With revPBE, we obtain for AlB2-type ScB2 a cell parameter a of 3.157 Å and a cell length c of 3.545 Å. When ScB2 (P6/mmm) is measured, a = 3.148 Å (AlB2 type, X-ray powder diffraction).